1. HfZrSn2S8 (hafnium zirconium tin sulfide), isolated sheet: hybrid DFT (HSE06) VBM depth below vacuum 7.23 eV
2. hafnium disulphide, isolated sheet: DFT-PBE VBM depth below vacuum 6.42 eV
3. WMoTe4 (tungsten molybdenum telluride), isolated sheet, biaxial in-plane strain ε = +0.5%: DFT-PBEsol VBM depth below vacuum 4.81 eV
4. ZrSnS4, sheet, on the lattice of ZrSnSe4: hybrid DFT (HSE06) VBM depth below vacuum 7.34 eV
5. W2Te3S, isolated sheet, biaxial in-plane strain ε = +1.5%: DFT-PBEsol (remark: doubtful) VBM depth below vacuum 5.18 eV
6. YCl3, sheet: HSE06@PBE VBM depth below vacuum 9.39 eV
7. GaSbS3, isolated sheet: DFT-PBEsol (remark: doubtful) VBM depth below vacuum 5.32 eV
8. InGaS2, sheet: DFT (r2SCAN) (remark: doubtful) VBM depth below vacuum 6.77 eV
9. HfSSe, isolated sheet: DFT-PBEsol VBM depth below vacuum 5.78 eV
10. Sn2S3Se, isolated sheet: rSCAN (remark: doubtful: the cells may differ in a second way, such as a distortion that only some of them made, so their differences needn't come from the stated change) VBM depth below vacuum 6.86 eV
11. Zr2S3Se, sheet: DFT-PBEsol VBM depth below vacuum 6.66 eV
12. tin(IV) sulfide, isolated sheet, uniaxial ε = +4% along the shortest lattice translation: PBEsol0 VBM depth below vacuum 7.79 eV